First-principles data

formula & symmetry & case & theory & result & experiment \\
\hline
scandium indium selenide ScInSe$_{3}$ & P2$_{1}$/m, #11 & - & r²SCAN+rVV10 & density 5.05 g/cc; energy relative to competing phases 12 meV atom⁻¹; cohesion energy 4.31 eV/atom & - \\
Ta-Nb-Mn-Sn compound TaNbMn$_{4}$Sn$_{2}$ & P4/mmm, #123 & - & r²SCAN & density 9.25 g/cc; energy relative to competing phases 25 meV atom⁻¹; cohesion energy 4.31 eV/atom; density of states at the Fermi level 0.37 per eV per atom & - \\
CrCuFePtW$_{4}$ & P2$_{1}$/m, #11 & - & r²SCAN & density 15.52 g/cc; energy relative to competing phases 117 meV atom⁻¹; cohesion energy 6.20 eV/atom; density of states at the Fermi level 0.53 per eV per atom & - \\
hcp Ru & P6$_{3}$/mmc, #194 & - & r²SCAN & density 12.44 g/cc; energy relative to competing phases 1 meV atom⁻¹; cohesion energy 6.30 eV/atom; density of states at the Fermi level 0.77 per eV per atom & density = 12.2 g/cm³ (hexagonal close packed), cohesive energy = 6.74 eV per atom (0 K) \\
beryllium gallium telluride BeGa$_{2}$Te$_{2}$ & P$\bar{4}$m2, #115 & - & r²SCAN+rVV10 & density 4.99 g/cc; energy relative to competing phases 113 meV atom⁻¹; cohesion energy 3.23 eV/atom & - \\
W4MnSi3 & I4/mcm & - & r²SCAN & density 13.13 g/cc; cohesion energy 6.35 eV/atom; density of states at the Fermi level 0.397 per eV per atom & - \\
tungsten rhenium carbide WRe$_{2}$C$_{2}$ & P6$_{3}$/mmc, #194 & - & r²SCAN & density 17.40 g/cc; energy relative to competing phases 26 meV atom⁻¹; cohesion energy 7.75 eV/atom; density of states at the Fermi level 0.23 per eV per atom & - \\
tantalum vanadium nitride Ta$_{2}$VN$_{5}$ & C2/m, #12 & - & r²SCAN & density 8.31 g/cc; energy relative to competing phases 130 meV atom⁻¹; cohesion energy 6.62 eV/atom & - \\
O$_{6}$SiW$_{2}$ & Fddd, #70 & - & r²SCAN & density 9.41 g/cc; energy relative to competing phases 225 meV atom⁻¹; cohesion energy 6.37 eV/atom; density of states at the Fermi level 0.08 per eV per atom & - \\
gadolinium copper oxide GdCu$_{3}$O$_{3}$ & P6$_{3}$/mmc, #194 & - & r²SCAN & density 6.58 g/cc; energy relative to competing phases 316 meV atom⁻¹; cohesion energy 4.80 eV/atom; density of states at the Fermi level 0.31 per eV per atom & - \\
BiNbSe4 & P2/c & - & r²SCAN+rVV10 & density 6.30 g/cc; energy relative to competing phases 165 meV atom⁻¹; cohesion energy 3.89 eV/atom & - \\
Sb$_{3}$Sc$_{2}$Si$_{5}$ & Cmcm, #63 & no spin & r²SCAN+rVV10 & density 3.94 g/cc; cohesion energy 4.40 eV/atom; density of states at the Fermi level 0.117 per eV per atom & - \\
tantalum osmium carbide Ta$_{2}$Os$_{6}$C & Fm$\bar{3}$m, #225 & - & r²SCAN & density 20.12 g/cc; cohesion energy 8.22 eV/atom; density of states at the Fermi level 0.481 per eV per atom & - \\
tungsten rhodium phosphide W$_{3}$RhP$_{2}$ & P$\bar{6}$2m, #189 & - & r²SCAN+rVV10 & density 14.22 g/cc; energy relative to competing phases 297 meV atom⁻¹; cohesion energy 6.48 eV/atom; density of states at the Fermi level 0.63 per eV per atom & - \\
In2MoO3 & P-1 & - & r²SCAN & density 6.35 g/cc; energy relative to competing phases 119 meV atom⁻¹; cohesion energy 4.61 eV/atom; density of states at the Fermi level 0.32 per eV per atom & - \\
Ba$_{2}$FeMnNiO$_{10}$Sm$_{2}$Zn & P$\bar{4}$m2, #115 & - & r²SCANh & density 6.90 g/cc & - \\
nickel molybdenum oxide Ni$_{2}$Mo$_{3}$O$_{8}$ & P6$_{3}$mc, #186 & - & r²SCAN+U & density 6.23 g/cc; energy relative to competing phases 127 meV atom⁻¹ & - \\
bismuth copper indium oxide Bi$_{2}$CuInO$_{6}$ & P$\bar{1}$, #2 & - & r²SCAN+rVV10 & density 8.77 g/cc; cohesion energy 4.16 eV/atom & - \\
V-Ni-Zn-Ga compound V$_{3}$Ni$_{6}$ZnGa$_{2}$ & P$\bar{3}$m1, #164 & - & r²SCAN & density 8.32 g/cc; energy relative to competing phases 29 meV atom⁻¹; cohesion energy 4.35 eV/atom; density of states at the Fermi level 0.67 per eV per atom & - \\
zinc tungsten oxide Zn$_{2}$WO$_{5}$ & C2/c, #15 & - & r²SCAN & density 6.25 g/cc; energy relative to competing phases 61 meV atom⁻¹; cohesion energy 5.09 eV/atom & - \\
Mg-Mn-Ga compound Mg$_{4}$Mn$_{3}$Ga$_{3}$ & Pmma, #51 & - & r²SCAN & density 4.44 g/cc; energy relative to competing phases -9 meV atom⁻¹; cohesion energy 2.68 eV/atom; density of states at the Fermi level 0.36 per eV per atom & - \\
lutetium molybdenum germanide LuMoGe & Pnma, #62 & - & r²SCAN & density 10.19 g/cc; energy relative to competing phases 43 meV atom⁻¹; cohesion energy 5.17 eV/atom; density of states at the Fermi level 0.53 per eV per atom & - \\
CuO$_{6}$SbSr$_{2}$ & I4/m, #87 & - & r²SCAN+U & density 6.20 g/cc; energy relative to competing phases 56 meV atom⁻¹ & - \\
Ti2V3P5 & Cmcm & - & r²SCAN+rVV10 & density 4.54 g/cc; energy relative to competing phases 97 meV atom⁻¹; cohesion energy 5.23 eV/atom; density of states at the Fermi level 0.44 per eV per atom & - \\